DFT results

AsNbTi (P4/nmm), in the TiNbSb lattice
functional: optB88-vdW
DOS within ~0.2 eV of E_F: 0.721 states/eV per atom

BaNiGa2 (Cmcm), +3.38% shear strain between [001] and [010]
functional: PET-OMat-S (machine-learned potential)
E_strained − E_unstrained: 1.120 meV atom⁻¹
shearing stress (τ): 0.541 GPa

C2H8CdI2N4O2 (P21/c)
functional: SevenNet-l3i5+D3(BJ) (machine-learned potential)
average volume per atom: 13.3 Å³ per atom

ordered In0.6Al0.4P (R-3m)
functional: MS1
DOS within ~0.2 eV of E_F: 0.433 states/eV per atom